Computed values

zinc-blende ZnSe in F-43m, Al on Zn's site next to a vacancy of Zn, charge -1, Cs symmetry by HSE06 at r2SCAN's lattice => mean bond length d_Al–Se from the defect Al to its 4 nearest Se atoms (64-atom host supercell, 1×1×1 k-mesh) 2.406 Å
SiHI2–H bond-breaking step SiH2I2* → SiHI2* + H* on Ni-terminated δ-Ni2Si(100) (b < a < c) with 5.7 Cl nm⁻² preadsorbed, surface cell area 1.05 nm² by optB88-vdW//rev-vdW-DF2 (remark: the same calculation in rev-vdW-DF2 missed its lab check on clean surfaces' barriers) => activation energy of the reverse reaction from the separately adsorbed products 0.78 eV, transition-state energy relative to the gas-phase reactant -1.18 eV, transition-state energy relative to that on the clean surface, both referenced to the gas phase 1.10 eV
α-cristobalite SiO2(101) with a surface NH2 density of 4.9 nm⁻², etch step (*O)3Si(NH2) + HF(g) + HF(g) → (*O)3SiF + HF(g) + NH3(g) (HF replacing NH2, with a second HF as the proton's relay), 1.63 nm² surface cell by transition-state theory on rev-vdW-DF2//r2SCAN+rVV10 (remark: r2SCAN+rVV10 missed its lab check on barriers; the products lie above the transition state; the surface is metastable, as it has a lower form) => log10 k (k in s⁻¹, reaction from the adsorbed state, 25 °C) -0.6, log10 k (k in s⁻¹, reaction from the adsorbed state, 250 °C) 5.4, log10 k (k in s⁻¹, reaction from the adsorbed state, 600 °C) 8.6
Co in #225, kink on the close-packed B-type step (triangular microfacet) on the (111) surface, unreconstructed kinked (13 15 7) surface with 7.1 Å terraces and a kink every 8.6 Å, mean over Co sites with CN = 9 (r_cut = 2.94 Å) by GGA-PBEsol => outward displacement from the bulk position normal to the vicinal surface -0.04 Å, mean bond-length relaxation (d − d_bulk)/d_bulk -1.1 %, occupied d-band center relative to the Fermi level -2.10 eV, site-resolved magnetic moment 1.71 Bohr magnetons
isolated slab with 5 metal-atom layers built from bulk non-polar Pbcn HfO2 in the (111) orientation, indices based on a 4.9 × 5.7 × 5.2 Å unit cell, +1.5% in-plane biaxial strain, no adsorbates by r2SCAN+rVV10 (remark: not checked against measurements; it may have no barrier to the lower form; only metastable) => surface stress f_xx (x along the 7.25 Å cell edge, tensile > 0) 1.09 N/m, transverse surface stress (90° to the 7.25 Å cell axis, tensile > 0) 1.10 N/m, surface shear stress magnitude along the 7.25 Å cell vector 0.61 N/m
CH2CH2I adsorbed on the Mo(110) surface precovered with 3.6 × 10^14 PF3/cm², surface cell area 1.12 nm² by optB88-vdW//rev-vdW-DF2 (remark: the same calculation in rev-vdW-DF2 missed its lab check on clean surfaces) => E_form (ref. CH4(g), HI(g), H2(g)) -0.24 eV
amorphous indium gallium zinc oxide with an atomic ratio of In:Ga:Zn = 1:1:2, Zn atom (bonded to 6 O; to 5 O without the defect; 2.54 Å from the defect) at interstitial H (charge -1; as a hydroxyl; nearest metals Zn at 2.5 Å, Zn at 2.5 Å, Zn at 2.7 Å, Ga at 2.8 Å and In at 3.1 Å) by HSE06 on r2SCAN geometries (remark: such values missed their lab check; a learned potential made the glass; it may ionize in a larger cell; metals trap two of the electrons, and in HSE06 such forms are almost never as stable as charge +1; includes a lasting rearrangement of the glass) => ⁶⁷Zn C_Q -14.4 MHz
MgZnO2 in #26, Y at the Zn position, ordered alloy by r2SCAN with HSE06 band edges + a hydrogenic model with r2SCAN's band mass (remark: the host's gap may be too narrow; this method missed its lab check) => E(+1/0) - E_VBM 3.78 eV, donor ionization energy (+1/0) 0.08 eV
amorphous indium gallium zinc oxide with an atomic ratio of In:Ga:Zn = 5:1:3, O atom (bonded to 4 In at 2.14 to 2.21 Å), defect-free, melt-quenched sample 5 by r²SCAN (remark: such values missed their lab check; a learned potential made the glass) => C_Q(¹⁷O) 2.44 MHz, electric field gradient asymmetry parameter 0.81
[Ba(HPO4)(H2O)7] in water, distorted dodecahedral, singlet, ligand bound by 1 phosphoryl O, protonated at phosphoryl O; ligand, in any protonation state: phosphate by B3LYP-D4/C-PCM with no outer waters => largest harmonic wavenumber 3850 cm⁻¹
the reaction Zn(C2H5)2F* → Zn(C2H5)2* + F* on W(110) by optB88-vdW//rev-vdW-DF2 (remark: the same calculation in rev-vdW-DF2 missed its lab check; an adsorbate has partly split; further bonds break past the saddle) => energy barrier for the surface reaction from the adsorbed initial state 0.03 eV
amorphous In-Zn oxide (In:Zn = 1:5), Zn atom (bonded to 4 O at 1.96 to 2.06 Å), defect-free, quenched sample 3 by HSE06 on r2SCAN geometries (remark: such values missed their lab check; a learned potential made the glass) => ⁶⁷Zn C_Q -11.6 MHz
H-passivated Ge(111), reaction SiCl2(g) + H* → SiHCl2* (insertion in a surface bond) at a surface Ge atom, 1.25 nm² surface cell by transition-state theory on ωB97M-V//r2SCAN+rVV10 (remark: not checked against measurements) => base-10 logarithm of the per-site rate (s⁻¹, per free site) of barrier crossing from the gas at 1 Torr and 300 °C -1.9, base-10 logarithm of the per-site rate (s⁻¹, per free site) of barrier crossing from the gas at 1 Torr and 400 °C -1.4, base-10 logarithm of the per-site rate (s⁻¹, per free site) of barrier crossing from the gas at 1 Torr and 500 °C -1.0, log10 of the surface reaction rate constant in s⁻¹, starting from the adsorbed state, at 300 °C 6.7, log10 of the surface reaction rate constant in s⁻¹, starting from the adsorbed state, at 400 °C 7.5, log10 of the surface reaction rate constant in s⁻¹, starting from the adsorbed state, at 500 °C 8.1
beta-Ga2O3 in C2/m, Cd on Ga's site, octahedral Ga site, charge -1, no free-carrier scattering, 1e20 defects/cm³, averaged over directions by PBEsol (partly with r2SCAN force constants) + T-matrix and Boltzmann transport (remark: the same calculation in r2SCAN missed its lab check on dopants that give free carriers; the defect's scattering is probably a little low; probably a little high, from the phonon mesh) => lattice thermal conductivity suppression (1 − κ_L/κ_L,0) at 300 K 18 %, additional thermal resistivity at 300 K 13 m K/kW
MgZn3Se4 in #215, I at the Se position, ordered alloy, chemical potentials referenced to the elemental phases by HSE (remark: not checked against measurements) => defect formation energy at mid-gap 0.72 eV, favoured charge state with the Fermi energy at the middle of the band gap 1 e, formation energy E_f of the defect with charge +1 for a Fermi level at the top of the valence band -0.60 eV
ZrSi2 in #63, Ca diffusion by exchange with a vacancy, on Si's site, paired with a Si vacancy, axes c < a < b by RPBE on r2SCAN geometries (remark: the same calculation in r2SCAN missed its lab check) => extrinsic diffusion activation energy (fixed vacancy concentration) 0.69 eV
zinc-blende SiC, Ag at the Si position, 3C host, spin-1/2 center in the -2 charge state, symmetry close to C_3v by r2SCAN on HSE06 geometries => spin population summed over all Ag atoms 0.18 electrons, spin population summed over all C atoms 0.76 electrons, spin population summed over all Si atoms 0.06 electrons
Si2H6 adsorbed on Si-terminated PtSi(011) (axes b < a < c) precovered with 15.8 Si per nm², surface cell area 1.58 nm² by r2SCAN+rVV10//rev-vdW-DF2 (remark: the same calculation in rev-vdW-DF2 missed its lab check on clean surfaces; the search may have missed a lower arrangement of the layer) => ΔE_ads (negative for stable adsorption) -0.41 eV, weakening of adsorption relative to the clean surface (positive if weaker) -0.04 eV
gaseous CoCl2(C2H4), name: dichloro(ethylene)cobalt by binary-encounter-Bethe (BEB) theory on Hartree-Fock orbitals with an ωB97M-V threshold (remark: not checked against measurements) => total electron-impact ionization cross section Q_ion(10 eV) 0.00331 Å², total electron-impact ionization cross section Q_ion(12 eV) 0.180 Å²
decomposition of *(CH3)2NNH2 to *N(CH3)2 and *NH2 on CO-modified Rh(111) (CO coverage 9.9 nm⁻²), surface cell area 1.01 nm² by harmonic transition-state theory on optB88-vdW//rev-vdW-DF2 (remark: the same calculation in rev-vdW-DF2 missed its lab check on clean surfaces' barriers; the surface itself rearranges; the layer rearranges into a higher form than its reference, and a lower one may exist; the saddle is mainly another motion than the bond's breaking; may be too fast, as any rise to the separated fragments isn't counted) => decadic logarithm of the forward rate coefficient in s⁻¹ at 200 °C -1.4, decadic logarithm of the forward rate coefficient in s⁻¹ at 300 °C 1.4, decadic logarithm of the forward rate coefficient in s⁻¹ at 400 °C 3.3
amorphous indium gallium zinc oxide with an atomic ratio of In:Ga:Zn = 1:2:1, Ga atom (bonded to 4 O; 2.55 Å from the defect) at interstitial H (charge -1; as H on metal; nearest metals In at 1.7 Å, Ga at 1.8 Å, Ga at 2.5 Å, Zn at 3.1 Å and Ga at 3.4 Å) by LAK on r2SCAN geometries (remark: such values missed their lab check; a learned potential made the glass; usually not the lowest form at this charge; includes a lasting rearrangement of the glass) => NQCC C_Q for Ga-71 19.1 MHz
hydroxylated α-Al2O3(0001) surface bearing 15.3 bridging OH per nm², reaction O-H* + Y(MeCp)3 → O-Y(MeCp)2* + MeCpH (first ligand exchange), 1.37 nm² supercell by r2SCAN+rVV10 (remark: a ligand has slipped in that state) => ΔZPE of adsorption prior to reaction -0.02 eV
otherwise bare InN(10-10), reaction Al(CH3)2* + H* → AlCH3* + CH4(g) (elimination from an adsorbed fragment; the group's CH3 leaves with the other site's H) at two bonded surface atoms (In-H and N-Al(CH3)2), 1.61 nm² surface cell by r2SCAN+rVV10 (remark: the surface rearranged as it relaxed) => ΔE_ZPE for the forward barrier, measured from the beginning of the path -0.04 eV
amorphous indium gallium zinc oxide with an atomic ratio of In:Ga:Zn = 10:1:1, O atom (of those within 4 Å) whose 1s level changes most at an O vacancy holding one H (charge +1) by HSE06 ΔSCF on r2SCAN geometries (remark: not checked against measurements; a learned potential made the glass; some sites aren't minima in HSE06) => 1σ spread of the O 1s core-level binding-energy shift over 21 sites 0.35 eV
CdI2-type HfS2, Pd interstitial by DD-RSH-CAM (remark: a lower state may be missing; less sure for a partly filled d or f shell; this method missed its lab check) => E(+2/+1) - E_VBM 0.75 eV, E_CBM - E(+2/+1) 1.32 eV, E(+1/0) - E_VBM 1.10 eV, donor ionization energy (+1/0) 0.97 eV
N-decorated V_O near the interface between the (100) face of orthorhombic HfO2 and amorphous SiO2, depth into orthorhombic HfO2 from interface 1: 0.7 Å by HSE (remark: one site in one model; the defect moves or rebonds away from this site; this method missed its lab check) => isotropic part of the 14N hyperfine tensor at the atom with the largest spin, charge state +4 36.6 MHz
bare MgO(100), surface Mg atom (bonded to 5 O, and to Cl of the adsorbate; 0.1 Å above the adsorbate-free surface's top heavy atom; one of 4 alike) beside intact adsorbed TaCl5, coverage 0.71 per nm² by r2SCAN on r2SCAN+rVV10 geometries (remark: a bond of the surface opens) => ground-state q_Bader(Mg) 1.68 e, final-state partial charge on Mg from Bader analysis, including the charge of the core hole 2.26 e
amorphous indium-zinc oxide (5:1 In:Zn), In atom (bonded to 6 O at 2.10 to 2.37 Å), defect-free, melt-quenched sample 6 by HSE06 on r2SCAN geometries (remark: such values missed their lab check, which had only other elements; a learned potential made the glass) => ¹¹⁵In quadrupolar coupling constant C_Q 181 MHz
molecular O2 at an interstitial site in a-In-Zn-O (In:Zn atomic ratio 1:1), at a site beside a void where it rests at charge 0 as a triplet O2 molecule, with O bonded to no metal, and O bonded to In at 2.41 Å, In at 2.62 Å, Fermi level at the conduction band minimum, against O2 gas by r²SCAN (remark: a learned potential made the glass; not checked against measurements, and a related check on crystals missed; without dispersion; one site in one model; in a larger cell the conduction band may take its electrons) => E_form, charge state -2 0.43 eV
gaseous Rh(SiH3), name: (silyl)rhodium by binary-encounter-Bethe (BEB) theory on G0W0 levels//ωB97X-D3(BJ) (remark: not checked against measurements) => k_ion (Maxwellian electrons, k_BT = 2 eV) 7.7e-16 m³/s, k_ion (Maxwellian electrons, k_BT = 3 eV) 5e-15 m³/s, k_ion (Maxwellian electrons, k_BT = 5 eV) 2.6e-14 m³/s, k_ion (Maxwellian electrons, k_BT = 10 eV) 1.1e-13 m³/s
wurtzite BeO in P63mc, C on Be's site, charge -2, C relaxed off the site, like an interstitial beside a vacancy by GGA-PBEsol => shortest C–O distance among the neighbors of C and of its initial site 1.28 Å, radial force constant for the shortest C–O contact (counting O atoms neighbouring C or its unrelaxed site) 53.4 eV/Å², shortest C–Be distance among the neighbors of C and of its initial site 1.67 Å, radial force constant for the shortest C–Be contact (counting Be atoms neighbouring C or its unrelaxed site) 14.7 eV/Å², C–Be distance for the 2nd nearest Be atom among the neighbors of C and of its initial site 1.70 Å, longitudinal force constant between C and the 2nd nearest of the Be atoms neighboring it or its starting site 13.0 eV/Å²
reaction Al(acac)I2* → AlI2* + acac* on Al/Cu-terminated θ-CuAl2(101), acac: acetylacetonate by rev-vdW-DF2 (remark: this method missed its lab check; the path may rise further; only an estimate, as no saddle converged) => energy barrier for the surface reaction from the adsorbed initial state 0.19 eV, transition-state energy relative to the gas-phase reactant -0.97 eV